Computed values

With r²SCAN+rVV10, we obtain for SiHMe3 adsorbed on amorphous HfO2 with 6.7 OH per nm² (0.84 intact molecules per nm²) (remark: one small patch, and a learned potential made the glass) a shortest bond from adsorbate H to surface Hf of 2.23 Å and a largest change in Si-H bond length on adsorption of 0.011 Å.